LaScNb2O8 [I-4]
functional: rSCAN
atomic volume: 12 Å³/atom